Calculations on Mn3Os3SiAs2 in P-62m with r²SCAN yield a largest atomic moment of 3.87 μB, a magnetisation of 1.18 T, a size of the spin polarisation at Fermi level of 6 % and a lead of parallel spins over the best other order of 58 meV per magnetic atom.
With r²SCAN, we obtain for NbFe2P2 in I4/mmm an energy of formation of -0.4 eV per atom.